Computed values

crystal & symmetry & functional & result \\
\hline
Rb₂TlBi₃ & P3̄m1 & r²SCAN+rVV10 & computed band gap 0.0 eV \\
Ba₄In₈AsP₇ & P3m1 & r²SCAN+rVV10 & net magnetic moment μ 0.0 μB per atom \\